First-principles data

Q: What does r2SCAN+rVV10 give for Li9Ni2O4F5 [Immm]?
A: The net magnetic moment μ is 0.0 μ_B/atom.

Q: What does r²SCAN give for tetragonal Ag1 Cl5 Cs2 Pd1 [P4/mmm]?
A: The incompressibility is 24 GPa.